Simulation summary

Calculations on the reaction in which H2O2 oxidises the Ge–Ge bond of the germanium model fragment Ge(GeH3)3-GeH3 in an aqueous medium (3 additional explicit water molecules, 1 M etchant, single-step oxidation) with ωB97M-V/C-PCM//B3LYP-D4 (remark: this method missed its lab check; B3LYP-D4 and ωB97M-V disagree, so the saddle may be misplaced; probably too high, as this functional overestimates saddles with a long O-O bond; ωB97M-V's barriers for Ge and SiGe are far above those from measured etch rates) yield a maximum Gibbs energy rise from the reactants or any minimum to a later transition state at 25 °C of 183.1 kJ mol⁻¹ and a base-10 logarithm of the per-bond Eyring rate in s⁻¹ at 25 °C and an etchant concentration of 1 mol L⁻¹ of -19.3.
With ωB97M-V//r2SCAN+rVV10, we obtain for the reaction [C4H9O3P]H* + Hf(MeCp)2Me(OMe) → [C4H9O3P]Hf(MeCp)2(OMe)* + CH4 (Hf(MeCp)2Me(OMe) = methoxo(methyl)bis(methylcyclopentadienyl)hafnium) at a full inhibitor layer of butylphosphonic acid (bound by BuPO3H2 + OH* → PC4H10O3* + H2O; 3.3 per nm²), less one molecule per cell, on amorphous HfO2 with 6.7 OH per nm² (1.19 nm² cell) (remark: not checked against measurements; an unconfirmed saddle; one patch of a glass that a learned potential made) a transition-state energy relative to the separated reactants of -0.19 eV and an ETS − EIS, with the adsorbed state as initial state (IS) of 1.05 eV.
Calculations on monoclinic (P21/c) ZrO2 with Ti on 12.5% of the cation sites (clamped to the polar phase's (111) plane at -2% biaxial strain, in its own lowest orientation, one quasi-random Zr28Ti4O64 cell) with r2SCAN+rVV10 (remark: the monoclinic phase is strongly distorted) yield a Z*(Ti), mean of 5.39 e, a Z*(Zr), mean of 5.37 e and a Z*(O), mean of -2.69 e.
Calculations on a defect pair of a substitutional As dopant and a substitutional Se dopant (As_Si–Se_Si) in silicon-I (charge +1, atom: Si with 3 Si at 2.33 to 2.35 Å and 1 Se at 2.39 Å, 2.4 Å from the defect) with HSE06 ΔSCF on r2SCAN geometries (remark: such values missed their lab check; one k-point can split like atoms by about 0.3 eV; the frozen core may make Si's shifts 10 to 20% too large) yield an EB(Si 2p) − EB(Si 2p, perfect crystal) of 1.09 eV.
Calculations on gaseous RuCpCl⁻ (doublet, anion of: chloro(cyclopentadienyl)ruthenium) with PBE0-D3(BJ)//ωB97X-D3(BJ) (remark: a ground state's spin is unsure) yield an Eel(quartet) − Eel(doublet) of 0.16 eV.
Calculations on a freestanding HfO2 membrane with (001) faces and 6 cation layers, derived from the polar oIII polymorph (Pca2_1) (polar axis c, 1×2 cell, with 2 × (OH⁻ added on the positive face and H⁺ added on the negative face), doped with 1 La for Hf and 1 interstitial H per 52 Å² cell, dopants in the outermost cation layer at the polarization's negative face) with PBEsol on r2SCAN+rVV10 geometries (remark: not checked against measurements) yield a dissolution energy of hexagonal La2O3 together with H2O (displaced host cations form monoclinic HfO2) of -2.136 eV per La.
Calculations on gaseous GeMe3(acac)⁻ (doublet, anion of: (acetylacetonato)trimethylgermane) with ωB97X-D3(BJ) (remark: the ion is at best metastable) yield a Hirshfeld charge q(Ge) of 0.46 e, a lowest Hirshfeld charge on a single methyl ligand of -0.25 e, a highest Hirshfeld charge on any one methyl ligand of -0.18 e, a Hirshfeld charge on the acac ligand of -0.86 e, a Hirshfeld spin density on Ge of 0.02 and a minimum Hirshfeld spin population on a single methyl ligand of 0.00.
Calculations on a Ga atom (neighbours O at 1.83, 1.83, 1.87 and 1.88 Å; nearest metal Ga at 2.96 Å; 2.4 Å from the defect) at interstitial H (charge +1; as a hydroxyl; nearest metals Ga at 2.4 Å, Zn at 2.5 Å, Zn at 2.7 Å, Zn at 2.8 Å and Ga at 3.0 Å) in amorphous InGaZnO4 (a-InGaZnO4) with r2SCAN meta-GGA (remark: not checked against measurements; a learned potential made the glass; without the cell's charged background, about 0.2 eV higher per unit of positive charge; with the core hole its sign may differ) yield an initial-state Ga 1s core-level binding energy shift relative to the Ga average in the defect-free film of 0.49 eV and an initial-state contribution to the Ga 1s binding energy shift, referenced to the same atom with no defect present of 0.59 eV.
With r2SCAN meta-GGA, we obtain for a Si dangling bond (backed by three Si, a centre of the Pb family) near the interface of SiO2/Si(111) (model 2) (located in Si, interface 1 at a distance of 1.6 Å) (remark: one site in one model; the same calculation in HSE06 failed its lab check) a U_eff = E(q+1) + E(q−1) − 2E(q) at q = 0 of 0.86 eV.
Calculations on a Si atom (in Cl5Si2; bonded to 3 Cl and Si) of the adsorbed product of the step O-H* + Si2Cl6 → O-Si(SiCl3)Cl2* + HCl (SiCl3 = trichlorosilyl) on a-SiO2 functionalized with OH at 4.1 groups/nm² (θ = 0.69 nm⁻²) with r2SCAN ΔSCF on r2SCAN+rVV10 geometries (remark: its lab check passed, but had no case like this; one small patch, and a learned potential made the glass; the surface is metastable, as it has a lower form; the product may have lower forms) yield a BE(Si 2p3/2) relative to E_vac of the surface prior to adsorption (single-line experimental calibration) of 108.66 eV, a Si 2p3/2 relative binding energy (substrate line set to zero) of -0.20 eV, a Si 2p3/2 CLS in the initial-state approximation, relative to the substrate peak of 0.51 eV and a final-state relaxation term in BE(Si 2p3/2) − BE(substrate Si 2p3/2) of -0.71 eV.
Calculations on an F atom (bonded to Al of the surface; one of 2 alike) of reacted ClF3 (split into Cl (on Al and Ru), F (on Al and Ru) and 2 × F (on Al)) on clean RuAl(110) slab (θ = 1.00 nm⁻²) with r2SCAN ΔSCF on r2SCAN+rVV10 geometries (remark: its lab check passed, but had no case like this; other products may be lower) yield a binding energy of the F 1s photoemission line (zero at the Fermi level, calibrated using one measured line) of 684.12 eV.
With r2SCAN meta-GGA, we obtain for the tetragonal (P42/nmc) phase of ZrO2 doped with La on 6.25% of cation sites, with 1.56% of the O sites vacant for charge compensation (εxx = εyy = -3% referred to the polar phase's (001) plane, this phase's own lowest-energy orientation, one SQS realization, Zr30La2O63) (remark: not checked against measurements) a ⟨ε∞⟩ of 5.00.
With rev-vdW-DF2, we obtain for SiF2_ads → SiF_ads + F_ads on silicon-terminated tetragonal MoSi2(112) (remark: the surface itself rearranges) a transition-state Si–F bond length for the bond being broken of 1.75 Å, a transition-state imaginary-mode wavenumber with immobile slab atoms, sign dropped of 55 cm-1, a q_Bader(ads) at the TS of -0.39 e and a zero-point energy contribution to the forward activation barrier of -0.02 eV.
With PBE0-D3(BJ), we obtain for the gas-phase reaction BCl2(NiPr2) → BCl2 + NiPr2 (remark: not checked against measurements) a bond dissociation energy at 298 K (as an enthalpy) of 490.3 kJ mol⁻¹ and a ΔS of reaction at T = 298 K and p = 1 bar of 206 J/(mol K).
With HSE06 hybrid DFT, we obtain for H incorporated on the N sublattice (H_N) in h-boron nitride (space group #194) (chemical potentials referenced to the elemental phases) (remark: not checked against measurements) a formation energy with the Fermi level at midgap of 6.76 eV, a ground-state defect charge for EF − EV = Eg/2 of 0.00 e, a defect formation energy of the +2 charge state for EF at the valence band edge of 3.93 eV, a defect formation energy of the 0 charge state for EF at the valence band edge of 6.76 eV and a defect formation energy of the -1 charge state for EF at the valence band edge of 11.74 eV.
With r2SCAN ΔSCF on r2SCAN+rVV10 geometries, we obtain for a C atom (in C3H9Si; bonded to 3 H and Si; C-Si 1.91 Å) of the adsorbed product of the step SiMe3(NMe2) → SiMe3* + NMe2* on clean GaN(10-10) slab (θ = 1.01 nm⁻²) (remark: not checked against measurements; the product may have lower forms) a C 1s binding energy shift vs. C bound to 3 H and Si in gas-phase DMATMS of -0.35 eV, a C 1s XPS binding energy shift due to initial-state effects, relative to C attached to 3 H and Si in N-(trimethylsilyl)dimethylamine (TMSDMA) vapor of 1.29 eV and a C 1s XPS shift, final-state part (ref. C bonded to 3 H and 1 Si in SiMe3(NMe2) gas) of -1.64 eV.